Compound; Symmetry; Case; Method; Remark; Result
orthorhombic GeSiO4; C2221; F substitutional on O (F_O) (site 2 of 2), 1 in 16; HSE06@PBE; doubtful; calculated widest gap near the Fermi level 2.225 eV
Ba2N; R-3m; (11-20) surface, 3.9 Å film; r²SCAN; doubtful: it includes the strain energy of another functional's geometry; surface energy 0.2 J/m2